Calculated properties

compound; functional; remark; result
Mo(110) on HfSiO4(101) (zircon structure); r2SCAN+rVV10 with HSE06 band edges; -; electron barrier 2.86 eV
titanium nitride (001) on top of Sr-ended orthorhombic perovskite-type strontium zirconate (010); r2SCAN+rVV10 with HSE06 band edges; -; electron barrier 0.57 eV
P21/m Pt6Si5(001) contact on P-6m2 indium monoselenide (0001); r2SCAN+rVV10 with HSE06 band edges; this method failed a lab check: a barrier's change between two metals on one substrate; "electron barrier -0.07 eV; hole barrier 1.17 eV"
Rh(001) on LaScO3(100) (orthorhombic perovskite structure); r2SCAN+rVV10 with HSE06 band edges; -; electron barrier 2.64 eV
ZrBi on AlN(000-1); r2SCAN with HSE06 band edges; this method failed its lab check; "electron barrier 1.83 eV; hole barrier 3.78 eV"
P-31m ditantalum nitride (10-10) contact on Pmc21 AlGaN2(100) [wurtzite (11-20)]; r2SCAN+rVV10 with HSE06 band edges; this method failed a lab check: a barrier's change between two metals on one substrate; "electron barrier 2.06 eV; hole barrier 2.33 eV"
1L-HfSe2 on an indium(001) electrode; r2SCAN+rVV10 with HSE06 band edges; this method failed a lab check: a barrier's change between two contacts, against spectra; "electron barrier 0.214 eV; hole barrier 0.922 eV"
HfW2 on ZnTe(001); r2SCAN with HSE06 band edges; this method failed its lab check; "electron barrier 1.31 eV; hole barrier 0.65 eV"
gallium phosphide channel with an amorphous In0.6Ta0.4O1.9 dielectric; r2SCAN with hybrid band edges; "a learned potential made the glass; this method failed its lab check"; "electron barrier -0.328 eV; hole barrier 2.48 eV"
Rh2Si/aluminum antimonide (110) Schottky junction; r2SCAN with HSE06 band edges; "this method failed a lab check: a barrier's change between two contacts on one III–V crystal; this method failed a lab check: a barrier's change between two nitrides or other such compounds on Si or Ge"; "electron barrier 0.92 eV; hole barrier 0.65 eV"
TiCr2 on InAs(110); r2SCAN with HSE06 band edges; this method failed its lab check; "electron barrier -0.54 eV; hole barrier 0.79 eV"
Cmcm hafnium disilicide (010) contact on C2/m scandium disilicate (110); r2SCAN+rVV10 with HSE06 band edges; this method failed a lab check: a barrier's change between two metals on one substrate; "electron barrier 1.04 eV; hole barrier 5.34 eV"